Simulation summary

Formula  Space group  Functional  Remark  AuIn$_2$–AuPd$_2$ mixing energy (Fm$\bar{3}$m endmembers as reference) [meV/atom]
Au4In7Pd  P-43m  HSE  doubtful: the cell and its end members may not have kept one structure  -55.66